At the r2SCAN+rVV10 level, single gallium adatom on suspended monolayer WSe2 (1H polytype) without defects (where the adatom comes to rest) shows a Bader charge of Ga of 0.59 e and a shortest Ga–Se interatomic distance of 2.74 angstrom. At the rev-vdW-DF2 level, bond cleavage in adsorbed SiCl3N(C(CH3)(NCH(CH3)2))(CH(CH3)2) yielding the adsorbates iPr-amd and SiCl3 on silicon-terminated NiSi2(111) (iPr-amd: N,N'-diisopropylacetamidinate) (remark: the saddle is mainly another motion than the bond's breaking) shows a TS N···Si distance (bond cleavage) of 1.85 angstrom, an abs(ν_imag) at the TS, rigid slab of 106 cm-1, a q_ads(TS), net Bader charge of -0.30 e and a zero-point energy correction to the forward activation energy of 0.01 eV.